Calculated properties

Within DFT (PBEsol), the (010) surface of YRhGa in #62 (8.5 Å thick) is found to have a density of states within about 0.2 eV of the Fermi level of 0.718 states/eV per atom.
A (110) film of Ta3Nb4Rh (about 9 Å thick, with Mo for the outermost Nb) was studied in HSE06 hybrid DFT, where its density of states within about 0.2 eV of the Fermi level equals 0.713 states/eV per atom.
The (110) surface of Fe2Al in I41/amd (7.6 Å film) was studied in HISS, where its density of states within about 0.2 eV of the Fermi level equals 0.278 states/eV per atom, its spin polarisation near the Fermi level equals -10.68 % and its largest spin moment on one atom equals 3.180 μB.
The (010) surface of Nb2CoSi2 in C2/m (5.5 Å film) was studied in r2SCAN meta-GGA, where its density of states within about 0.2 eV of the Fermi level equals 0.891 states/eV per atom.
Within r2SCAN+D3(BJ), the (101) surface of Ca4PtAu in P4/mmm (16.2 Å film) is found to have a density of states within about 0.2 eV of the Fermi level of 0.386 states/eV per atom.
Within HSE06 hybrid DFT, the (100) surface of CuSn4 in #125 (12.6 Å thick) (remark: doubtful: the cells may differ in a second way, such as a distortion that only some of them made, so their differences needn't come from the stated change) is found to have a density of states within about 0.2 eV of the Fermi level of 0.359 states/eV per atom.
The (100) surface of BaIrPdIn2 in #129 (4.7 Å thick) was studied in DFT-LDA (remark: doubtful), where its density of states within about 0.2 eV of the Fermi level equals 0.526 states/eV per atom.
Within r2SCAN meta-GGA, the (10-10) surface of PtAg in #164 (9.6 Å thick) (remark: doubtful: the cells may differ in a second way, such as a distortion that only some of them made, so their differences needn't come from the stated change) is found to have a density of states within about 0.2 eV of the Fermi level of 0.703 states/eV per atom.
The (110) surface of Mn4Co3Ni in #123 (10.0 Å thick) was studied in DFT (PBEsol), where its density of states within about 0.2 eV of the Fermi level equals 1.066 states/eV per atom, its spin polarisation near the Fermi level equals 39.73 % and its largest spin moment on one atom equals 3.471 μB.
Within DFT (PBEsol), Pt2Pd3Cu in P4/mmm is found to have a density of states within about 0.2 eV of the Fermi level of 1.548 states/eV per atom.
The (100) surface of VGe2 in #139 (9.7 Å thick) was studied in r2SCAN meta-GGA, where its density of states within about 0.2 eV of the Fermi level equals 0.592 states/eV per atom.
Within DFT (PBEsol), the (100) surface of Ni7GaP2 in I4/mmm (7.2 Å film) is found to have a density of states within about 0.2 eV of the Fermi level of 0.644 states/eV per atom.
Within DFT (PBEsol), the (110) surface of Mg2Y3Au2AgIn in #38 (7.7 Å thick) is found to have a density of states within about 0.2 eV of the Fermi level of 0.797 states/eV per atom.
The (11-20) surface of In3Cu2Co2Sb3 in P3m1 (8.3 Å film) was studied in DFT-LDA, where its density of states within about 0.2 eV of the Fermi level equals 0.614 states/eV per atom.
The (001) surface of MoRu6 in #12 (11.9 Å thick) was studied in HSE06 hybrid DFT, where its density of states within about 0.2 eV of the Fermi level equals 0.813 states/eV per atom.
Within HSE06 hybrid DFT, the (001) surface of NbMo2 in I4/mmm (9.5 Å film) is found to have a density of states within about 0.2 eV of the Fermi level of 1.227 states/eV per atom.
Within rMS-RPBEl, the (110) surface of SrZrPt2 in #123 (12.0 Å thick) is found to have a density of states within about 0.2 eV of the Fermi level of 0.639 states/eV per atom.
Within r2SCAN+SOC, the (010) surface of Hf3TaNb2C6 in #12 (14.4 Å thick) is found to have a density of states within about 0.2 eV of the Fermi level of 0.288 states/eV per atom.
The (110) surface of Nb2WMo in Fm-3m (6.8 Å film) was studied in DFT (PBEsol), where its density of states within about 0.2 eV of the Fermi level equals 1.090 states/eV per atom.
A (001)-cut slab of Ta4Au (~11 Å thick ({110} of the parent cubic lattice), outermost Ta replaced by Mo) was studied in mBEEF, where its density of states within about 0.2 eV of the Fermi level equals 0.808 states/eV per atom.
The (11-20) surface of TiCuAl2 in R-3m (4.2 Å film) was studied in DFT (PBEsol), where its density of states within about 0.2 eV of the Fermi level equals 0.903 states/eV per atom.
The (100) surface of Ti8Ir2Ga in #12 (11.3 Å thick) was studied in HISS, where its density of states within about 0.2 eV of the Fermi level equals 0.476 states/eV per atom.
The (010) surface of Mg2NiGa3 in #63 (4.2 Å thick) was studied in HSE12 (remark: doubtful), where its density of states within about 0.2 eV of the Fermi level equals 0.372 states/eV per atom.
Within HSE06 hybrid DFT, the (11-20) surface of Ti6NO2 in #162 (5.1 Å thick) is found to have a density of states within about 0.2 eV of the Fermi level of 0.719 states/eV per atom.
Pd5Zn4Al in P4/mmm was studied in r2SCAN+SOC, where its density of states within about 0.2 eV of the Fermi level equals 0.377 states/eV per atom.
The (110) surface of TiAuAl in #107 (6.2 Å thick) was studied in rVV10+SOC, where its density of states within about 0.2 eV of the Fermi level equals 0.947 states/eV per atom.
Mg2Zn2Al in #127 was studied in DFT (PBEsol), where its density of states within about 0.2 eV of the Fermi level equals 0.383 states/eV per atom.
Ir4Zn5 in #139 was studied in r2SCAN+SOC, where its density of states within about 0.2 eV of the Fermi level equals 0.544 states/eV per atom.
A (001) film of ScAs (about 14 Å thick, with Y for the outermost Sc) was studied in HSE06 hybrid DFT, where its density of states within about 0.2 eV of the Fermi level equals 0.071 states/eV per atom.
The (110) surface of Mg3ZnIn in C2/m (8.1 Å film) was studied in DFT (PBEsol) (remark: doubtful), where its density of states within about 0.2 eV of the Fermi level equals 0.351 states/eV per atom.
Within DFT (PBEsol), a (0001)-cut slab of TaRh3 (about 11 Å thick, with nickel in place of the outermost rhodium) is found to have a density of states within about 0.2 eV of the Fermi level of 0.901 states/eV per atom.
The (001) surface of TiMo in #59 (8.9 Å thick) was studied in HSE06 hybrid DFT, where its density of states within about 0.2 eV of the Fermi level equals 1.101 states/eV per atom.